DFT results

According to r2SCAN+rVV10, a P atom (bonded to 3 F) of gaseous phosphorus trifluoride (PF3) (free molecule) has an internuclear distance of the phosphorus-fluorine bond of 1.57 Å.